Simulation summary

formula & symmetry & functional & elastic anisotropy (universal index) \\
\hline
FeNi3Zn2 & P4/mmm, #123 & r²SCAN & 2.8 \\